Task: estimate the r2SCAN+U result for rhombohedral MgNiPt₂O₆(0001) surface in R3, rhombohedral.
Answer: surface energy 0.92 J/m²

Task: estimate the r2SCAN+rVV10 result for tetragonal Rb₂NaCaBiSe in P4/nmm, tetragonal.
Answer: magnetic moment 0.00 μB per atom